formula & space group & system & functional & result \\
\hline
GeAsP & Pbam & temperature: 900, bands: hse06, carriers: holes, doping: 19 & AMSET without the carriers' screening of phonons (r2SCAN's bands fitted to HSE06's, with spin-orbit coupling) & polar optical phonon scattering rate of holes in the pure crystal at 900 K 30.8 per ps; thermoelectric power from AMSET for 10¹⁹ holes/cm³ at 900 K 496 μV K⁻¹ \\
gallium(III) selenide (Ga$_2$Se$_3$) & C2/m & temperature: 900, bands: hse06, carriers: holes, doping: 19 & AMSET without the carriers' screening of phonons (r2SCAN's bands fitted to HSE06's, with spin-orbit coupling) & polar optical phonon scattering rate of holes in the pure crystal at 900 K 333.3 per ps; thermoelectric power from AMSET for 10¹⁹ holes/cm³ at 900 K 504 μV K⁻¹ \\
KAlSn$_5$ & P1 & temperature: 900, bands: hse06, carriers: holes, doping: 19 & AMSET without the carriers' screening of phonons (r2SCAN's bands fitted to HSE06's, with spin-orbit coupling) & polar optical phonon scattering rate of holes in the pure crystal at 900 K 36.4 per ps; thermoelectric power from AMSET for 10¹⁹ holes/cm³ at 900 K 464 μV K⁻¹ \\
BiGeTe$_3$ & R-3 & temperature: 900, bands: hse06, carriers: holes, doping: 19 & AMSET without the carriers' screening of phonons (r2SCAN's bands fitted to HSE06's, with spin-orbit coupling) & polar optical phonon scattering rate of holes in the pure crystal at 900 K 150.4 per ps \\